When a surface Hf atom (bonded to 4 F and 4 O; 2.2 Å below the adsorbate-free surface's top heavy atom) beside intact adsorbed EtSH on fluorinated m-HfO<sub>2</sub>(-111) slab with 18.3 F atoms per nm² of surface (surface concentration Γ = 0.76 nm⁻²) is calculated with PBEsol ΔSCF on r²SCAN+rVV10 geometries (remark: its lab check passed, but had no case like this; the surface is metastable, as it has a lower form; its calibration, in a metal, may not carry over; a bond of the surface opens; less sure for a transition metal in a compound), the Hf 4f7/2 XPS peak position on a binding-energy scale zeroed at the adsorbate-free surface's vacuum level and calibrated with one measured line is 24.21 eV.

When a Hf atom (in CHCl2HfO2; bonded to 2 O and 2 Cl, and to 2 O of the surface) of the adsorbed product of the step O-HfCl3* + HCOOH → O-HfCl2(O2CH)* + HCl (earlier: HfCl4 binds at O-H and loses Cl as HCl) on (101) face of alpha-cristobalite SiO<sub>2</sub> carrying 4.9 hydroxyls per square nanometre as single silanols (surface concentration Γ = 0.61 nm⁻²) is calculated with HSE06 ΔSCF on r²SCAN+rVV10 geometries (remark: its lab check passed, but had no case like this; its calibration, in a metal, may not carry over; the product may have lower forms; less sure for a transition metal in a compound), the Hf 4f7/2 XPS peak position on a binding-energy scale zeroed at the adsorbate-free surface's vacuum level and calibrated with one measured line is 23.41 eV.